crystal, symmetry, functional, result, measured
CaO, No. 194, HSE06 hybrid DFT, calculated bandgap 5.09 eV, "CaO (rocksalt, Fm-3m): band gap = 6.9 eV"
orthorhombic Ba2SiO4, No. 62, r2SCAN meta-GGA, shear modulus 37.8 GPa; elastic modulus (E) 97.9 GPa; Poisson's coefficient ν 0.30; mass density 5.44 g/cm³; modulus of hydrostatic compression 79.1 GPa; AU 0.44, density = 5.4 g/cm³
Ti3Mo3Ga2, No. 155, r2SCAN meta-GGA, avg. spin mag. moment per Ti (own + induced) 0.17 μ_B, -
Ti2RhPt9, P4/mmm, r2SCAN meta-GGA, calculated bandgap 0.00 eV, -
Y2AgIn8, No. 123, r2SCAN meta-GGA, Ag–In nearest-neighbor distance 2.84 Å; minimum In–In interatomic distance 3.13 Å; Y–In nearest-neighbor distance 3.25 Å, -
La3Rh2Sn7, No. 65, r2SCAN meta-GGA, plasma frequency ωp 3.50 eV; r.m.s. Fermi speed 4.71 ×10⁵ m/s; resistivity–mean free path product (ρλ) 20.3 ×10⁻¹⁶ Ω m²; lowest free-carrier plasma energy 2.26 eV; maximum plasma energy ħω_p 4.08 eV; ρ0λ along the best axis 15.2 ×10⁻¹⁶ Ω m², -
Zn(N3)2, No. 14, r2SCAN+rVV10, elastic constant C11 67.4 GPa; elastic constant C12 17.1 GPa; elastic constant C13 20.7 GPa; elastic constant C22 36.3 GPa; elastic constant C23 22.8 GPa; elastic constant C33 41.1 GPa, -
Ta3VMo2, P4/mmm, r2SCAN meta-GGA, bulk resistivity times mean free path along the axis where the product is largest 19.6 ×10⁻¹⁶ Ω m², -
CaH4I2O10·4H2O, No. 15, r2SCAN+rVV10, Vzz(Ca) 2.31 ×10²¹ V/m²; calcium electric field gradient (EFG) asymmetry parameter 0.23; absolute value of the nuclear quadrupole coupling constant of calcium 2.28 MHz; highest Ca NQR frequency 0.485 MHz; Vzz(I) -14.0 ×10²¹ V/m²; iodine electric field gradient (EFG) asymmetry parameter 0.81, -
La2CoMnO6, P21/c, r2SCAN+U, K0 165 GPa, -
Co3OF5, No. 38, r2SCAN+U, distance to the convex hull 44 meV/atom; mass density 4.71 g/cm³, -
Cs3Co(NO2)6, No. 202, r2SCAN+U, calculated bandgap 3.21 eV, -
La6MgAl5, Cmmm, r2SCAN meta-GGA, La 5d electron count per atom (filled states) 2.3; occupied La 5d band center relative to the Fermi level -1.66 eV; La 4f electron count per atom (filled states) 0.1; occupied La 4f band center relative to the Fermi level -0.86 eV; Al 3p electron count per atom (filled states) 2.0; occupied Al 3p band center relative to the Fermi level -1.36 eV, -
Cs2TlMg2Br7, No. 139, r2SCAN+rVV10, distance to the convex hull 46 meV/atom; cohesive energy per atom 3.20 eV per atom; mass density 4.56 g/cm³; SOC-corrected formation energy -1.683 eV per atom, -
BiCrO4, No. 14, r2SCAN+U+rVV10, distance to the convex hull 59 meV/atom; mass density 6.67 g/cm³; SOC-corrected formation energy -1.547 eV per atom, -
KPbSCl, R3m, r2SCAN+rVV10, "valence-band hole effective mass within the ab plane 1.7 mₑ; c-axis hole mass mh,c 3.1 mₑ", -